Simulation summary

With GGA-PBE, we obtain for a neutral aluminum monovacancy (site 2 of 2) in Al₄C₃ (aluminium carbide) [No. 12] (under +1.2% of biaxial strain in the (11-20) plane, 28-atom cell) an avg. 1NN radial relaxation around the defect (+ outward, − inward) of 0.177 Å and a maximum host-atom displacement Δr_max of 0.287 Å.
Calculations on a neutral silicon monovacancy in SiC (carborundum) [No. 194] (48-atom cell) with GGA-PBEsol yield an avg. 1NN radial relaxation around the defect (+ outward, − inward) of 0.095 Å and a maximum host-atom displacement Δr_max of 0.461 Å.
Calculations on a neutral titanium-on-nickel antisite defect in NiTi₂ [No. 225] (24-atom cell) with GGA-PBEsol yield an avg. 1NN radial relaxation around the defect (+ outward, − inward) of 0.057 Å and a maximum host-atom displacement Δr_max of 0.057 Å.
Calculations on a neutral silicon monovacancy (site 1 of 3) in Ge₃Si₃N₈ [No. 6] (28-atom cell) with GGA-PBEsol yield an avg. 1NN radial relaxation around the defect (+ outward, − inward) of 0.095 Å and a maximum host-atom displacement Δr_max of 0.215 Å.
With GGA-PBEsol, we obtain for a neutral aluminum monovacancy in Ti₂GaAl [No. 65] (under +0.75% of biaxial strain in the (100) plane ({100} on the underlying tetragonal axes), 32-atom cell) an avg. 1NN radial relaxation around the defect (+ outward, − inward) of -0.011 Å and a maximum host-atom displacement Δr_max of 0.049 Å.
With GGA-PBEsol, we obtain for a neutral silicon monovacancy (site 3 of 6) in Ge₂Si₃ [No. 8] (30-atom cell) an avg. 1NN radial relaxation around the defect (+ outward, − inward) of -0.361 Å and a maximum host-atom displacement Δr_max of 0.701 Å.
With GGA-PBEsol, we obtain for a neutral Li-on-Ga antisite in LiAg2Ga [Fm-3m] (32-atom cell) an avg. 1NN radial relaxation around the defect (+ outward, − inward) of 0.009 Å and a maximum host-atom displacement Δr_max of 0.011 Å.
Calculations on a neutral Hf vacancy in C15 HfFe2 [Fd-3m] (24-atom cell) with GGA-PBE yield an avg. 1NN radial relaxation around the defect (+ outward, − inward) of -0.037 Å and a maximum host-atom displacement Δr_max of 0.264 Å.
With r²SCAN, we obtain for a neutral oxygen monovacancy in SnO₂ (stannic oxide) [No. 154] (27-atom cell) an avg. 1NN radial relaxation around the defect (+ outward, − inward) of -0.257 Å and a maximum host-atom displacement Δr_max of 0.358 Å.
With GGA-PBEsol, we obtain for a neutral gallium monovacancy (4-fold site) in InGaO₃ [No. 8] (30-atom cell) an avg. 1NN radial relaxation around the defect (+ outward, − inward) of 0.387 Å and a maximum host-atom displacement Δr_max of 0.720 Å.
With PBE+D3(BJ), we obtain for a neutral Zn-on-Sn antisite (site 2 of 3) in Sn3ZnO4 [P-1] (32-atom cell) an avg. 1NN radial relaxation around the defect (+ outward, − inward) of 0.055 Å and a maximum host-atom displacement Δr_max of 0.117 Å.
With GGA-PBEsol, we obtain for a neutral tellurium monovacancy in NaSbTe₂ [No. 166] (28-atom cell) an avg. 1NN radial relaxation around the defect (+ outward, − inward) of -0.069 Å and a maximum host-atom displacement Δr_max of 0.315 Å.